First-principles data

orthorhombic Y3Ni4Si4 (No. 71) by DFT (r2SCAN) -> volume per atom 15.9 Å³ per atom
Cu2ZnAl (P4/mmm) by DFT (r2SCAN) -> volume per atom 12.6 Å³ per atom
tetragonal TlGdCu2F8 (No. 97) by DFT (r2SCAN) -> volume per atom 14.7 Å³ per atom
cubic Ca3W2Si3O12 (No. 230) by r²SCAN+U -> volume per atom 11.6 Å³ per atom